pyrite-type PtN$_{2}$, (111) in-plane biaxial strain of -0.5%
functional: r2SCAN
directionally averaged hole effective mass (harmonic mean): 0.270 mₑ
E$_{strained}$ − E$_{unstrained}$: 0.803 meV per atom
avg. in-plane stress (+ = tension): -2.772 GPa

PtTiS$_{4}$ (P2/m, no. 10)
functional: SOGGA
directionally averaged hole effective mass (harmonic mean): 0.522 mₑ

K$_{5}$RbP$_{2}$ (P3m1, no. 156)
functional: PBEsol
remark: doubtful: the gap is so narrow that the bands may be inverted
directionally averaged hole effective mass (harmonic mean): 1.572 mₑ

cubic CdKF$_{3}$ (Pm$\bar{3}$m, no. 221), with the lattice vectors of RbCdF$_{3}$
functional: PBEsol
remark: doubtful
directionally averaged hole effective mass (harmonic mean): 1.018 mₑ

C$_{6}$H$_{10}$INO$_{2}$ (P$\bar{1}$, no. 2)
functional: r2SCAN+D3(BJ)
directionally averaged hole effective mass (harmonic mean): 3.158 mₑ

SnZrS$_{2}$Se$_{2}$ (P3m1, no. 156), (0001) in-plane biaxial strain of +2.4%
functional: r2SCAN+D3(BJ)
directionally averaged hole effective mass (harmonic mean): 0.680 mₑ
E$_{strained}$ − E$_{unstrained}$: 12.33 meV per atom
avg. in-plane stress (+ = tension): 3.303 GPa

HgCd$_{2}$Mg$_{3}$Te$_{6}$ (Cm, no. 8), [100] axis strained uniaxially by -3%
functional: PBEsol
directionally averaged hole effective mass (harmonic mean): 0.252 mₑ
E$_{strained}$ − E$_{unstrained}$: 3.383 meV per atom
uniaxial stress (tension positive): -1.013 GPa

RbNa2Au3BiP (R3m)
functional: r2SCAN
directionally averaged hole effective mass (harmonic mean): 0.206 mₑ

3R-MoSe$_{2}$, [0001] axis strained uniaxially by -2%
functional: HLE17
directionally averaged hole effective mass (harmonic mean): 1.032 mₑ
observed: MoSe2 (phase not stated): hole mass 0.75 m_e (monolayer, spin-resolved, heavier of two spin-split valence bands)

TiZnCu$_{2}$S$_{4}$ (I$\bar{4}$, no. 82)
functional: r2SCAN
remark: doubtful
directionally averaged hole effective mass (harmonic mean): 1.225 mₑ

Mg2ScSbO6 (R3)
functional: PBEsol
directionally averaged hole effective mass (harmonic mean): 2.581 mₑ
arithmetic mean of the Voigt and Reuss shear moduli: 92.20 GPa
modulus of elasticity (Hill average): 233.5 GPa
elastic constant C$_{11}$: 296.3 GPa
elastic constant C$_{12}$: 118.2 GPa

C$_{2}$H$_{8}$ZnN$_{2}$O$_{4}$Te$_{2}$ (P2$_{1}$/c, no. 14), pressurized to 8 GPa
functional: N12
remark: doubtful
directionally averaged hole effective mass (harmonic mean): 0.831 mₑ

SiSe2 (Ibam), -0.75% uniaxial strain along [100]
functional: LDA
directionally averaged hole effective mass (harmonic mean): 1.480 mₑ

TiCaK$_{2}$Se$_{4}$ (P$\bar{1}$, no. 2), ordered P$\bar{1}$ structure
functional: PBEsol
directionally averaged hole effective mass (harmonic mean): 0.457 mₑ
energy per atom referenced to the P2/m atomic arrangement: -23.95 meV per atom

Pb7S5Se2 (C2/m), +3% biaxial strain in the (001) plane, other dimensions held
functional: PBEsol
remark: doubtful: the gap is so narrow that the bands may be inverted
directionally averaged hole effective mass (harmonic mean): 0.135 mₑ

Li$_{4}$Cl$_{2}$IBr (I$\bar{4}$, no. 82)
functional: LDA
remark: doubtful
directionally averaged hole effective mass (harmonic mean): 1.701 mₑ

beta-TiAl$_{2}$O$_{5}$
functional: PBEsol
directionally averaged hole effective mass (harmonic mean): 1.028 mₑ
arithmetic mean of the Voigt and Reuss shear moduli: 99.19 GPa
modulus of elasticity (Hill average): 254.2 GPa
polycrystalline Poisson's ratio ν (Hill average): 0.282
longitudinal sound velocity v$_{l}$ (polycrystalline): 9.373 km/s
observed: Young's modulus 18 GPa (300 to 1260 K, mean over range, likely microcracked ceramic), Poisson's ratio 0.2

C$_{6}$H$_{12}$N$_{2}$O$_{8}$ (P$\bar{1}$, no. 2), pressurized to 4 GPa
functional: HISS
remark: doubtful
directionally averaged hole effective mass (harmonic mean): 3.042 mₑ

ClF5 (Cmc21)
functional: r2SCAN+D3(BJ)
remark: doubtful: two programs disagree under rev-vdW-DF2
directionally averaged hole effective mass (harmonic mean): 2.692 mₑ

C$_{16}$H$_{4}$Cl$_{4}$N$_{4}$ (P$\bar{1}$, no. 2), pressurized to 1 GPa
functional: r2SCAN+D3(BJ)
remark: doubtful
directionally averaged hole effective mass (harmonic mean): 1.372 mₑ

Zn$_{2}$PbMg$_{3}$S$_{6}$ (P1, no. 1)
functional: BLYP+D3(BJ)
directionally averaged hole effective mass (harmonic mean): 0.895 mₑ

NaClF$_{6}$ (R$\bar{3}$, no. 148)
functional: PBEsol
directionally averaged hole effective mass (harmonic mean): 1.607 mₑ
50th-percentile optical transition energy: 5.663 eV

GeAsSe (Pnna, no. 52), (001) in-plane biaxial strain of +1.5%
functional: r2SCAN+D3(BJ)
remark: doubtful
directionally averaged hole effective mass (harmonic mean): 0.670 mₑ

La2SiO5 (C2/c), -3% biaxial strain in the (001) plane
functional: HSE12s
remark: doubtful
directionally averaged hole effective mass (harmonic mean): 2.569 mₑ

C$_{6}$H$_{2}$B$_{2}$Cl$_{2}$O$_{4}$ (P$\bar{1}$, no. 2), pressurized to 4 GPa
functional: TASK
remark: doubtful
directionally averaged hole effective mass (harmonic mean): 1.345 mₑ

ZnLi$_{2}$Br$_{2}$I$_{2}$ (P1, no. 1), +2% [010] uniaxial strain, lateral dimensions fixed
functional: PBEsol
directionally averaged hole effective mass (harmonic mean): 1.048 mₑ
E$_{strained}$ − E$_{unstrained}$: 0.719 meV per atom
uniaxial stress (tension positive): 0.378 GPa

Sc$_{2}$Sr$_{3}$O$_{6}$ (I4/mmm, no. 139), under +4.5% shear between [100] and [001]
functional: EV93
directionally averaged hole effective mass (harmonic mean): 1.366 mₑ

GaAl$_{2}$InP$_{3}$Sb (Imm2, no. 44)
functional: PBEsol
directionally averaged hole effective mass (harmonic mean): 0.206 mₑ
energy per atom referenced to the Pm atomic arrangement: -1.588 meV per atom

LuLiO$_{2}$ (I4$_{1}$/amd, no. 141), (110) in-plane biaxial strain of -0.75%
functional: TASK
directionally averaged hole effective mass (harmonic mean): 0.988 mₑ

CdAg$_{2}$GeSSe$_{3}$ (Cm, no. 8)
functional: LMBJ
remark: doubtful
directionally averaged hole effective mass (harmonic mean): 0.464 mₑ

PdSr$_{2}$H$_{4}$ (I4/mmm, no. 139)
functional: LDA
directionally averaged hole effective mass (harmonic mean): 1.014 mₑ
arithmetic mean of the Voigt and Reuss shear moduli: 25.72 GPa
modulus of elasticity (Hill average): 65.61 GPa
elastic constant C$_{11}$: 95.15 GPa
elastic constant C$_{12}$: 23.90 GPa

Cu$_{4}$P$_{3}$Te$_{4}$ (P$\bar{1}$, no. 2)
functional: PBEsol
remark: doubtful: the gap is so narrow that the bands may be inverted
directionally averaged hole effective mass (harmonic mean): 0.424 mₑ